Simulation summary

compound & symmetry & theory & remark & ΔH_mix relative to Ni6Cu2SnPb11 (Pm) and Ni6Ag2SnPb11 (Pm) [meV/atom] \\
\hline
monoclinic Ni6CuAgSnPb11 & No. 6 & DFT (LDA) & doubtful: it includes the strain energy of another functional's geometry & 2.609 \\